Simulation summary

Ga(100)/SrSe(100) interface / r2SCAN+rVV10 with HSE06 band edges (remark: this method failed a lab check: a barrier's change between two metals on one substrate) / electron barrier 1.26 eV / hole barrier 1.68 eV